Task: estimate the rev-vdW-DF2 result for BaScAu intermetallic (P4/nmm) (remark: doubtful: it includes the strain energy of another functional's geometry).
Answer: formation energy -0.56 eV/atom

Q: What does r2SCAN+rVV10 give for chromium tungsten nitride (CrWN2) (R3m) (remark: not the ground state)?
A: The density of states within about 0.2 eV of the Fermi level is 0.433 states/eV per atom, the mean Fermi velocity is 3.652 10⁵ m/s, the spin polarisation near the Fermi level is -14.22 % and the largest spin moment on one atom is 2.586 μB.

Q: What does MACE-MPA-0 (machine-learned potential) give for a neutral Si monovacancy (next to 2 Ge and 2 Si) in SiGe (R3) (32-atom supercell, Si-rich conditions)?
A: The formation energy is 1.30 eV.

Q: What does HISS give for Mg2BiAsO6 (Cmcm)?
A: The calculated widest gap near the Fermi level is 5.485 eV and the calculated gap between filled and empty levels is 5.485 eV.

Q: What does r2SCAN+SOC give for the (10-10) surface of Y2RuIn3 (P63/mmc) (10.0 Å film)?
A: The density of states within about 0.2 eV of the Fermi level is 0.695 states/eV per atom.

Q: What does vdW-DF2 give for a neutral Ni-on-Ge antisite in Ni5Ge2 (Cccm) (28-atom cell)?
A: The density of states within about 0.4 eV of the Fermi level is 0.914 states/eV per atom.

Q: What does MACE-MPA-0 (machine-learned potential) give for a (010) slab of lithium aluminum gallium oxide (Li3AlGa2O6) (Cm) (9.2 Å thick layer)?
A: The surface energy is 0.74 J/m2.

Q: What does HISS+SOC give for a (100) slab of cadmium mercury zinc sulfide (CdHg2ZnS4) (I-42m) (5.7 Å thick layer)?
A: The calculated smallest direct gap is 2.648 eV.

Q: What does r2SCAN meta-GGA give for a (11-20) slab of Fe2CoNi3 intermetallic (P-3m1) (4.9 Å thick layer)?
A: The magnetic moment is 1.72 μB/atom.

Q: What does SevenNet-l3i5 (machine-learned potential) give for In substituting for Sn in TlSnCl3 (R-3) (1 in 6) (remark: doubtful: it includes the strain energy of another functional's geometry)?
A: The substitution energy is 0.45 eV.

Q: What does HSE06 hybrid DFT give for P substituting for C in Ti2CO (I41/amd) (1 in 8)?
A: The substitution energy is 2.03 eV.

Task: estimate the HSE06 hybrid DFT result for La2Cs2SeSTe2 (Pm).
Answer: volume 38.8 Å³/atom

Q: What does r2SCAN meta-GGA give for a neutral Pt-on-Ag antisite in PtAgBi6 (R-3) (32-atom cell) (remark: doubtful)?
A: The density of states within about 0.4 eV of the Fermi level is 0.445 states/eV per atom.

Q: What does HISS give for neutral Zr on the vanadium site in zirconium vanadium carbide (Zr3V2C5) (C2/m) (cell size N_atoms = 30)?
A: The density of states within about 0.4 eV of the Fermi level is 0.242 states/eV per atom.

Q: What does r2SCAN meta-GGA give for a (110) slab of MgHfZn2 intermetallic (Fm-3m) (4.6 Å thick layer)?
A: The work function is 3.86 eV.

Task: estimate the MACE-MPA-0 (machine-learned potential) result for Co4Ni5 intermetallic (I4/mmm).
Answer: elastic constant C44 143.5 GPa, Poisson's ratio (Hill average) 0.283, longitudinal speed of sound in a polycrystal 6.432 km/s, transverse speed of sound in a polycrystal 3.539 km/s and elastic Debye temperature 529.0 K

Task: estimate the r2SCAN meta-GGA result for Cd2Hg2S3Se (Pm).
Answer: volume 26.6 Å³/atom

Task: estimate the EAM (force field) result for Pd5Ag7 intermetallic (C2/m) (remark: without LO-TO splitting).
Answer: highest zone-center phonon 191 cm-1

Task: estimate the DFT-LDA result for Au at the Cu position in CaCu2Ga3 intermetallic (P6/mmm) (site fraction 1/12) (remark: doubtful: it includes the strain energy of another functional's geometry).
Answer: substitution energy -0.34 eV

Task: estimate the rVV10 result for HfPt2S2Se4 (C2/m).
Answer: formation energy -0.73 eV/atom

Task: estimate the DFT (PBEsol) result for a (10-10) slab of SrLa2Cu6 intermetallic (film thickness ca. 13 Å, Miller–Bravais indices {11-20} in the hexagonal parent, Ni substitution at the outermost Cu positions).
Answer: work function 3.36 eV

Task: estimate the HSEsol result for As at the Cu position in NiAs-type SnCu (with 6.25% arsenic).
Answer: density of states within about 0.4 eV of the Fermi level 0.300 states/eV per atom

Task: estimate the mBEEF result for C at the Ge position (next to 2 Ge and 2 Sn) in Sn5Ge5Si2 (Pm) (site fraction 1/10).
Answer: density of states within about 0.4 eV of the Fermi level 0.107 states/eV per atom

Task: estimate the HSE06 hybrid DFT result for PdAu2In intermetallic (I-4m2).
Answer: density of states within about 0.4 eV of the Fermi level 0.277 states/eV per atom

Q: What does DFT (PBEsol) give for Mn2Ga2AlIn (Amm2)?
A: The Poisson's ratio (Hill average) is 0.233, the longitudinal speed of sound in a polycrystal is 5.410 km/s, the transverse speed of sound in a polycrystal is 3.193 km/s and the elastic Debye temperature is 413.3 K.

Q: What does DFT (PBEsol) give for a (100) slab of FePd2Ni6 intermetallic (C2/m) (10.2 Å thick layer)?
A: The density of states within about 0.2 eV of the Fermi level is 1.253 states/eV per atom, the spin polarisation near the Fermi level is -76.46 % and the largest spin moment on one atom is 2.884 μB.

Q: What does r2SCAN meta-GGA give for Ti5TaRu6 intermetallic (Immm)?
A: The lattice constant a is 4.361 Å, the lattice constant b is 6.163 Å and the lattice constant c is 13.07 Å.

Q: What does mBEEF give for a neutral Ti monovacancy (site 1 of 2) in Ti4AlSiC2 (P-6m2) (cell size N_atoms = 32)?
A: The density of states within about 0.4 eV of the Fermi level is 0.405 states/eV per atom.

Task: estimate the rev-vdW-DF2 result for Mo2STeSe2 (Pm).
Answer: formation energy -0.59 eV/atom

Q: What does HSE06 hybrid DFT give for neutral interstitial Te in yttrium aluminum telluride (Y6AlTe2) (P-62m) (27-atom cell, chemical potentials of the pure elements) (remark: doubtful: it includes the strain energy of another functional's geometry)?
A: The formation energy is -0.37 eV.

Task: estimate the WC result for a (11-20) slab of manganese gold carbide (Mn2AuC) (R-3m) (5.8 Å thick layer) (remark: doubtful: it includes the strain energy of another functional's geometry).
Answer: surface energy 2.36 J/m2

Q: What does HSE06 hybrid DFT give for a (100) film of Rh6CoPt2 (about 11 Å thick (on the ordered crystal's own axes), with Cu for the outermost Rh)?
A: The density of states within about 0.2 eV of the Fermi level is 0.542 states/eV per atom, the spin polarisation near the Fermi level is 3.76 % and the largest spin moment on one atom is 2.461 μB.